{"formula": "Sc5RhIr4", "sg": "P4/mmm", "xc": "r²SCAN", "CIELAB lightness L*": 78, "a*": 3, "color parameter b*": 27, "chroma C*": 27}
{"formula": "In6GaSn5", "sg": "Immm", "xc": "r²SCAN", "CIELAB lightness L*": 94, "a*": 0.00, "color parameter b*": 0.00, "chroma C*": 0.00}